DFT results

[r²SCAN] PtFe3 (Fm-3m): E_f = -0.18 eV per atom
[r²SCAN] LiSiBS4 (I-4): E_f = -0.84 eV per atom
[r²SCAN] Sc4Y2Si6O21 (C2/m): E_f = -3.46 eV per atom
[r²SCAN] PdSc3 (Cmcm): E_f = -0.46 eV per atom
[r²SCAN] Ga2BeGeN4 (P-42m): E_f = -0.68 eV per atom
[HSE06] CsBa2I5 (Cmcm): E_f = -1.93 eV per atom
[HSE06] rutile titanium dioxide (P42/mnm): E_f = -3.18 eV per atom [experiment: formation enthalpy -218 kcal/mol (rutile, 298 K)]
[r²SCAN] CoGa2 (Fm-3m): E_f = -0.07 eV per atom
[r²SCAN] ScCaGe (Pnma): E_f = -0.70 eV per atom
[r²SCAN] Co2KGe2 (I4/mmm): E_f = 0.01 eV per atom
[r2SCAN0] CaIrO3-type aluminum oxide (Cmcm): E_f = -3.09 eV per atom [experiment: Al2O3 (α, R-3c): formation enthalpy -1675.7 kJ/mol]
[r²SCAN] Heusler AlHfPd2 (Fm-3m): E_f = -0.83 eV per atom
[r²SCAN] Bi2MgO4 (P42/mbc): E_f = -1.76 eV per atom
[r²SCAN] Zr5TiN6 (P-3m1): E_f = -1.92 eV per atom
[r²SCAN] Ti3Sr2O8 (Cmm2): E_f = -3.39 eV per atom
[r2SCAN+U] Li16Hf8WMo7O48 (R3): E_f = -2.67 eV per atom
[HSE06] La2BaO4 (Fd-3m): E_f = -3.25 eV per atom
[r²SCAN] ordered CdIn1.5Ga0.5GeN4 (P1): E_f = -0.16 eV per atom
[r2SCAN+rVV10] CdZnInOF5 (Pca21): E_f = -2.47 eV per atom
[r2SCAN+rVV10] ordered Cs1.5Rb0.5PbGe (C2): E_f = -0.33 eV per atom
[r²SCAN] molybdenum(VI) oxide (R-3): E_f = -2.06 eV per atom [experiment: MoO3 (molybdite, Pnma): formation enthalpy -745.2 kJ/mol (298 K)]
[r²SCAN] Zr3Ru2CuIn3 (P-62m): E_f = -0.47 eV per atom
[HSE06] ordered MgGa0.5Al1.5C2 (P-3m1): E_f = -0.02 eV per atom
[r²SCAN] AlCo3Si5 (Imm2): E_f = -0.38 eV per atom